Calculated properties

Q: What does PBEsol give for hexagonal Cd4IrAuIn2 (space group P-6m2)?
A: The volume is 20.2 Å³ per atom.

Q: What does SG4 give for rhombohedral Sc2Ti2Ir3 (space group R-3m) (+3% [1-100] uniaxial strain)?
A: The density of states within about 0.2 eV of the Fermi level is 0.466 states/eV per atom.

Task: estimate the HSE12s result for monoclinic TiTeSe2 (space group Pm).
Answer: calculated band gap 0.00 eV

Task: estimate the HISS result for tetragonal VRh8 (space group I4/mmm) (pressurized to 3 GPa) (remark: doubtful: the average over energy may be far from the value at the Fermi level itself, and can even change the other way).
Answer: density of states within about 0.2 eV of the Fermi level 0.621 states/eV per atom

Q: What does r2SCAN give for rhombohedral In2PbMnCl6 (space group R-3)?
A: The mean electron effective mass is 0.69 electron masses.

Task: estimate the MVS result for hexagonal Zr6CrSb2 (space group P-62m) (-0.5% [1-100] uniaxial strain).
Answer: calculated band gap 0.00 eV

Q: What does HSE06 give for cubic CoFe7 (space group Fm-3m) (lattice fixed to that of CoCu7)?
A: The net magnetic moment is 2.90 μB per atom.

Q: What does rVV10 give for triclinic Pt2NiPdSe8 (space group P-1)?
A: The density of states within about 0.4 eV of the Fermi level is 0.405 states/eV per atom, the shear modulus (Hill average) is 27.51 GPa, the Young's modulus (Hill average) is 71.55 GPa and the Poisson's ratio (Hill average) is 0.300.

Task: estimate the HSE06 result for orthorhombic MnCoB2 (space group Pmc21) (pressurized to 4 GPa) (remark: doubtful: the cell isn't fully relaxed).
Answer: calculated band gap 0.00 eV

Q: What does r²SCAN+D3(BJ) give for C2As2F12N2Te4 (space group P21/c) (at 4 GPa)?
A: The mean electron effective mass is 1.07 electron masses.

Task: estimate the r2SCAN result for tetragonal MnCoAl2 (space group P4/mmm).
Answer: net magnetic moment 0.87 μB per atom

Q: What does MACE-MPA-0 (machine-learned potential) give for rhombohedral AcCd2BiO6 (space group R3)?
A: The lowest optical phonon at the zone centre (negative if imaginary) is 79.45 cm⁻¹.